Computed values

At the DFT-PBEsol level, a neutral Se vacancy (site 3 of 3) in Cd2Zn2SSe3 (Pm) (32-atom cell, from the pure elements) shows a formation enthalpy of 3.21 eV. According to DFT-PBE, pyrite copper disulfide has a mean density of states in a window of roughly ±0.4 eV centred on E$_F$ of 0.462 states/eV per atom. According to DFT-PBE, NaSbSSe (11-20) (#160) (6.1 Å film) has an average nearest-neighbour interatomic distance of 2.595 Å, an extent of the slab's atomic coordinates along the surface normal of 4.095 Å and a minimum atomic pair distance r$_{min}$ of 2.343 Å. At the DFT (r2SCAN) level, Ru$_3$Ta (#221) shows a mean density of states in a window of roughly ±0.2 eV centred on E$_F$ of 1.028 states/eV per atom and a Fermi-surface average of v$_F$ of 5.195 10⁵ m/s. According to DFT (LDA), a (10-10)-oriented surface of HgS (mercury sulfide) (#186) (11.0 Å film) has a computed lowest direct bandgap of 0.551 eV. In experiments on bulk HgS (α (cinnabar, hexagonal), P3121), the band gap is 2.0 eV. According to DFT-PBE, InSc$_2$Y$_2$N$_5$ (100) (#12) (14.4 Å film) has an average nearest-neighbour interatomic distance of 2.211 Å, an extent of the slab's atomic coordinates along the surface normal of 13.03 Å and a minimum atomic pair distance r$_{min}$ of 2.017 Å. At the LAK level, the neutral P vacancy in zinc-blende boron phosphide (32-atom cell) shows a largest atomic spin magnetic moment of 0.112 Bohr magnetons. According to DFT-PBE, the (001) surface of Co (Fd-3m) (6.0 Å film) has an average nearest-neighbour interatomic distance of 2.312 Å, an extent of the slab's atomic coordinates along the surface normal of 4.839 Å and a minimum atomic pair distance r$_{min}$ of 2.187 Å.